First-principles data

bare Cu(111) slab, reaction [C4H7O2]* + Ru(tmm)(CO)3 → [C4H7O2]Ru(tmm)(CO)2* + CO (Ru(tmm)(CO)3 = tricarbonyl(trimethylenemethane)ruthenium) at a full inhibitor layer of butanoic acid (bound by nPrCOOH → C4H7O2* + ½ H2; 6.1 per nm²), A = 1.48 nm², P = 10 Pa | transition-state theory on r2SCAN+rVV10 (remark: not checked against measurements; from a constrained structure, not a true saddle; the final products' energy is unknown; with estimated vibrations) | log10 of the net turnover frequency in s⁻¹ at 150 °C, neglecting competing reactions: -50.9 | log10 of the net turnover frequency in s⁻¹ at 250 °C, neglecting competing reactions: -41.4 | log10 of the net turnover frequency in s⁻¹ at 350 °C, neglecting competing reactions: -34.9
bare Ru(0001) slab, reaction MoO2(acac)2 → MoO2(acac)* + acac* (MoO2(acac)2 = bis(acetylacetonato)dioxomolybdenum), cell footprint 1.57 nm² | r2SCAN+rVV10 (remark: this method missed its lab check on barriers; a bond of the adsorbed molecule is much longer than in the gas; a higher saddle may lie on the way; an unconfirmed saddle) | activation barrier relative to the adsorbed state: 0.59 eV
clean TiN(100), Mo(CO)6 adsorbed on a full inhibitor layer of isopropanol (bound by iPrOH → C3H7O* + ½ H2; 5.0 per nm²), less one molecule per cell,, cell footprint 1.78 nm² | optB88-vdW//r2SCAN+rVV10 (remark: not checked against measurements) | molecular adsorption energy, E(surface + molecule) − E(surface) − E(molecule): -0.39 eV
bare W(110), H2O adsorbed on a full inhibitor layer of 1,3-dimethylimidazol-2-ylidene (bound by IMe → C5H7N2* + ½ H2; 3.4 per nm²), 1.48 nm² cell | rev-vdW-DF2//r2SCAN+rVV10 (remark: r2SCAN+rVV10 missed its lab check on layers' densities and losses) | molecular adsorption energy, E(surface + molecule) − E(surface) − E(molecule): -0.32 eV
Si<sub>0.5</sub>Ge<sub>0.5</sub>(100)-(2×1) slab with one H adsorbed on each atom of the surface dimers, bis(cyclopentadienyl)ruthenium adsorbed, cell footprint 1.22 nm² | optB88-vdW//r2SCAN+rVV10 (remark: not checked against measurements; one random arrangement of the alloy) | molecular adsorption energy, E(surface + molecule) − E(surface) − E(molecule): -0.69 eV
bare Pt(111) slab, bis(acetylacetonato)dicarbonylruthenium adsorbed, A = 1.67 nm², P = 10 Pa | transition-state theory on r2SCAN+rVV10 (remark: the adsorbed molecule has a nearly broken bond) | log10 of the fractional coverage of physisorbed or chemisorbed intact molecules in equilibrium with the gas at 250 °C, not counting reactions: 0.0
bare Mo(110), reaction Mo(CO)6 → Mo(CO)5* + CO* at a full inhibitor layer of butanethiol (bound by BuSH → C4H9S* + ½ H2; 5.9 per nm²), less one molecule per cell,, 1.54 nm² cell, gas at 10 Pa | transition-state theory on optB88-vdW//r2SCAN+rVV10 (remark: not checked against measurements; from a constrained structure, not a true saddle; the inhibitors move aside, over an unknown barrier; the top may be a constrained point on the way into the layer; the top of the way in, as none of the reaction's own was located; with estimated vibrations) | Arrhenius activation energy of the reaction from the adsorbed state at 250 °C: 1.53 eV | lg(k/s⁻¹) for the reaction starting from the adsorbed state, 250 °C: -2.7 | log10 of the reverse rate constant in s⁻¹ at 250 °C: -8.5 | log10 of the fraction of impinging molecules that react at 250 °C: -15.5
amorphous HfO<sub>2</sub> with 6.7 OH per 100 Å² of surface, reaction [C6H6O3P]* + HfCl4 → Cl* + [C6H6O3P]HfCl3* at a full inhibitor layer of phenylphosphonic acid (bound by PhPO3H2 + OH* → PC6H5O3* + H* + H2O; 3.3 per nm²), cell footprint 1.19 nm² | r2SCAN+rVV10 (remark: not checked against measurements; in the adsorbed product the ligand only bridges to the surface; one patch of a glass that a learned potential made) | energy change of reaction from isolated reactants to adsorbed products: -1.28 eV
bare C54-TiSi2(001), reaction [C2H5O]* + MoCl5 → Cl* + [C2H5O]MoCl4 at a full inhibitor layer of ethanol (bound by EtOH → C2H5O* + H*; 5.1 per nm²), 1.57 nm² cell | rev-vdW-DF2//r2SCAN+rVV10 (remark: not checked against measurements; an unconfirmed saddle; the slab has a lower form) | transition-state energy relative to the separated reactants: -0.43 eV
4H-SiC(0001), with one OH on each top Si atom, reaction Ru(dmbd)(CO)3 → Ru(dmbd)(CO)2* + CO (Ru(dmbd)(CO)3 = tricarbonyl(2,3-dimethylbutadiene)ruthenium), 0.98 nm² cell | rev-vdW-DF2//r2SCAN+rVV10 (remark: r2SCAN+rVV10 missed its lab check on barriers; from a constrained structure, not a true saddle; on the hexagonally stacked one of this polytype's two terraces) | activation barrier relative to the adsorbed state: 2.00 eV | transition-state energy relative to the separated reactants: 1.50 eV
amorphous WO<sub>3</sub> with 4.1 × 10¹⁴ OH/cm² (model of W native oxide), reaction O-H* + HfCl4 → O-HfCl3* + HCl at a full inhibitor layer of butylphosphonic acid (bound by BuPO3H2 + OH* → PC4H10O3* + H2O; 1.4 per nm²), less one molecule per cell,, A = 1.46 nm², P = 10 Pa | transition-state theory on ωB97M-V//r2SCAN+rVV10 (remark: not checked against measurements; one patch of a glass that a learned potential made; with estimated vibrations) | lg(k/s⁻¹) for the reaction starting from the adsorbed state, 250 °C: 6.4
amorphous Al2O3 with 7.2 OH per nm², reaction O-H* + MoO2(acac)2 → O-MoO2(acac)* + Hacac (MoO2(acac)2 = bis(acetylacetonato)dioxomolybdenum) at a full inhibitor layer of acetylacetone (enol) (bound by Hacac + OH* → C5H7O2* + H2O; 3.6 per nm²), less one molecule per cell,, 1.11 nm² cell | r2SCAN+rVV10 (remark: one patch of a glass that a learned potential made; the inhibitors move aside, over an unknown barrier; the slab has a lower form) | transition-state Bader charge of the reacting H atom: 0.66 e | transition-state Bader charge of the reacting Mo atom: 2.77 e